Within an optimally tuned hybrid (PBE-based), Zn2Ge3O8 [P4332] is found to have a tuned short-range Fock exchange fraction α of 27.3 % and a spatial spread of the Wannier orbital on which the hybrid functional is tuned of 0.87 Å².
ZnAlSbTe [R3m] was studied in HSE06 with spin-orbit coupling, where its difference between the direct and fundamental band gaps (HSE06+SOC) equals 0.00 eV and its HSE06 energy gap without minus with spin-orbit interaction equals 0.24 eV.